germanium at the coincidence-lattice interface of rhodium (111) with the titanium-terminated (111) face of TiN (one solute per 1.00 nm² of interface, lattice-matched at 16:13 surface cells with a 13.9° twist, mismatch strain of -0.4% and -0.4% taken up by TiN) was studied in r²SCAN (remark: not checked against measurements; an idealized interface, with no sites tried inside the TiN; the conductor would break within itself first), where its surface segregation energy, substitutional solute in bulk Rh to the Rh fracture surface, negative if bound equals -0.99 eV.